Computed values

| Crystal | Space group | System | Functional | Vacancy-induced change in total magnetic moment [μB] |
|---|---|---|---|---|
| FeRh2Zn | P4/mmm | neutral Fe vacancy | r²SCAN | -4.3 |
| BaZrTeO6 | No. 149 | neutral oxygen vacancy (V_O) | r²SCAN | 0.00 |
| ScMn2N | P4/nmm | neutral N vacancy | r²SCAN | 0.53 |
| Li2Mo3Se4 | P-1 | neutral Se vacancy | r²SCAN | 0.00 |
| Ni2PtGa | No. 123 | neutral gallium vacancy (V_Ga) | GGA-PBEsol | 1.35 |
| Bi2Al4O9 | Pbam | neutral Bi vacancy | r²SCAN | 1 |
| Ra4HfZr2TaO12 | No. 123 | neutral oxygen vacancy (V_O) | r²SCAN | 0.00 |
| Na2CdO2 | No. 15 | neutral cadmium vacancy (V_Cd) | r²SCAN | 2 |
| Ti3Fe3AlSb3 | No. 44 | neutral iron vacancy (V_Fe) | r²SCAN | 0.00 |
| Sr3MgHfN4 | No. 52 | neutral nitrogen vacancy (V_N) | r²SCAN+rVV10 | 1 |
| Co2VF6 | No. 136 | neutral cobalt vacancy (Vac_Co) | r²SCAN+U | 2.45 |
| NiZn10Si9P20 | No. 82 | neutral zinc vacancy (V_Zn) | r²SCAN | -2.14 |
| Hf3W2(PO4)6 | No. 146 | neutral tungsten vacancy (V_W) | r²SCAN+U | 0.00 |
| Cs5As3O10 | No. 92 | neutral oxygen vacancy (V_O) | r²SCAN+rVV10 | 0.00 |
| calcite-type indium borate | No. 167 | neutral oxygen vacancy (V_O) | r²SCANh | 0.00 |
| K2HgTe | No. 225 | neutral tellurium vacancy (V_Te) | r²SCAN+rVV10 | 0.00 |